First-principles data

Q: What does r²SCAN give for fcc calcium metal (+2% equibiaxial strain in (111))?
A: The strain energy is 4.301 meV atom⁻¹ and the mean in-plane stress (negative in compression) is 0.789 GPa.

Q: What does PET-OMat-S (machine-learned potential) give for C15 HfZn2 [Fd-3m] (+1.6% biaxial strain in the (001) plane)?
A: The strain energy is 5.173 meV atom⁻¹ and the mean in-plane stress (negative in compression) is 3.044 GPa.